{"compound": "NaBi₂TaO₆", "space_group": "R3, rhombohedral", "system": "under biaxial strain of +1.5% in the (101̄0) plane", "method": "r2SCAN+D3(BJ)-ATM", "mean clamped-ion dielectric constant": 4.970, "mean long-wavelength refractive index": 2.229}